Simulation summary

[hybrid DFT (HSE06)] Sc4Pt2AgCu (R-3m), neutral Cu vacancy, 32-atom cell: density of states within about 0.4 eV of the Fermi level = 0.516 states/eV per atom
[DFT-LDA] Mg₃PtAl₃Ge₂ (P-62m), Si_Ge, substituted fraction x = 1/6 (remark: doubtful): density of states within about 0.4 eV of the Fermi level = 0.239 states/eV per atom